First-principles data

When a Ga atom (neighbours O at 1.82, 1.85 and 1.89 Å; nearest metal Zn at 2.71 Å; 1.74 Å from the defect) with the most spin in its sphere at an O vacancy (charge +1; the missing O was bonded to 1 In, 1 Ga and 1 Zn; nearest metals Ga at 1.7 Å, In at 2.2 Å, Zn at 3.0 Å, Zn at 3.4 Å and Zn at 3.8 Å) in a-InGaZnO₄ at a low density of 5.24 g/cm³ is calculated with LAK on r2SCAN geometries (remark: not checked against measurements; a learned potential made the glass; the isotropic part lacks core polarization; this form is never the stable one in HSE06), the ⁶⁹Ga isotropic hyperfine coupling constant is 1774 MHz, the principal value of A(⁶⁹Ga) with the smallest magnitude is 1699 MHz, the intermediate-magnitude principal component of the gallium-69 hyperfine interaction is 1702 MHz and the ⁶⁹Ga hyperfine principal value (largest in magnitude) is 1921 MHz.

We ran optB88-vdW//rev-vdW-DF2 on *CH₃C(CH₂)CHC(CH₃)CH₂O → *CH₃C(CH)CHC(CH₃)CH₂O + *H over Ru(10-11) (remark: not checked against measurements) and found that its ΔE_rxn (species adsorbed separately) is -0.48 eV.

When an m-HfO₂ (011) slab in vacuum (P21/c, 7 cation layers) (bare) is calculated with r2SCAN+rVV10 (remark: not checked against measurements), the E_surf (mean of both faces) is 2.15 J m-2, the E − E(bulk monoclinic P21/c) is 715.3 meV per cation and the magnitude of the vacuum potential step across the slab is 0.49 eV.

When the B_Si-As_Si associate in quartz (silicon dioxide) (No. 154) (charge 0, C1 symmetry, local vibrational mode: the 3rd highest of 3, in a phonon gap) is calculated with r2SCAN meta-GGA (remark: its lab check passed, but had no case like this; the structure may be metastable in r2SCAN), the harm. freq. is 938 cm-1 and the harmonic vibrational frequency with the defect's ¹¹B replaced by ¹⁰B is 952 cm-1.

We ran HSE06 hybrid DFT on the point defect Osᵢ in silicon (Si) (charge +1, spin 1/2, about D2d symmetry, nucleus: Os with 10 Si at 2.45 to 2.75 Å, part of the defect and with the most spin) (remark: transition-metal guests' couplings missed their lab check; sensitive to the k-mesh; much of the isotropic part may be the PAW potential's error; the PAW potential made test molecules' isotropic parts too large; the orbital term is left out, and may be large; the isotropic part lacks core polarization; in a test radical the isotropic part was over 25% off the all-electron value) and found that its smallest-magnitude principal value of the ¹⁸⁹Os hyperfine tensor is -79.2 MHz, its ¹⁸⁹Os A-tensor principal component (middle by magnitude) is -191 MHz and its largest-magnitude principal value of the ¹⁸⁹Os hyperfine tensor is -191 MHz.

We ran optB88-vdW//rev-vdW-DF2 on Ti(CH3C(CH2)CH3)Br3 adsorbed on Al-terminated γ-TiAl(110) (remark: the same calculation in rev-vdW-DF2 missed its lab check; some starts fell apart, so it may be short-lived) and found that its formation energy ΔEf with respect to solid titanium and gaseous HBr, CH₄ and H₂ is -3.01 eV.

When NH₃* on O-precovered Mo(110), 8.0 O nm⁻² (1.12 nm² cell) is calculated with RPBE//rev-vdW-DF2 (remark: the same calculation in rev-vdW-DF2 missed its lab check on clean surfaces), the chemisorption or physisorption energy (negative if bound) is -0.60 eV and the change in adsorption energy relative to the clean surface (positive = weaker binding) is 0.06 eV.

We ran PBEsol ΔSCF on r2SCAN+rVV10 geometries on an S atom (in C2H5S; bonded to C, and to N and Si of the surface) of reacted EtSH (split into C2H5S (on N and Si) and H (on Si)) on bare (0001) β-Si₃N₄ (coverage 0.67 per nm²) (remark: not checked against measurements; the surface is metastable, as it has a lower form; other products may be lower) and found that its S 2p3/2 XPS chemical shift with respect to gaseous ethanethiol (S bonded to H and C) is 1.29 eV.

When a Ga atom (neighbours O at 1.82, 1.83, 1.87 and 1.87 Å; nearest metal Ga at 2.95 Å; 2.91 Å from the defect) at interstitial H (charge 0; as H on metal; nearest metals Zn at 1.8 Å, Zn at 1.8 Å, Ga at 2.9 Å, Ga at 2.9 Å and Zn at 3.2 Å) in amorphous multicomponent oxide with In, Ga and Zn cations in a mole ratio of 1:3:6 is calculated with r2SCAN meta-GGA (remark: a learned potential made the glass; the structure isn't a minimum in HSE06; this method's Ga and In couplings were 30 to 70% too small in two measured radicals; the isotropic part lacks core polarization; this form is never the stable one in HSE06), the ⁶⁹Ga isotropic hyperfine coupling constant is -19.8 MHz, the principal value of A(⁶⁹Ga) with the smallest magnitude is -19.5 MHz, the intermediate-magnitude principal component of the gallium-69 hyperfine interaction is -19.6 MHz and the ⁶⁹Ga hyperfine principal value (largest in magnitude) is -20.2 MHz.

We ran ωB97M-V//r2SCAN+rVV10 on SiH3(NiPr2) adsorbed on fluorinated β-Ga2O3(010), with 2.9 terminal F and 8.7 bridging F per nm² (coverage 0.73 per nm², intact) (remark: not checked against measurements; the surface is metastable, as it has a lower form; at best metastable, as a reacted form is lower in r2SCAN+rVV10) and found that its E_slab+ads − E_slab − E_ads,free is -1.30 eV.